Calculated properties

According to r2SCAN+rVV10, triclinic C12H12BN8Tl [P-1, #2] has an elastic constant (C45) of 0.1 GPa, an elastic constant (C46) of -1.5 GPa and an elastic constant (C56) of -0.9 GPa.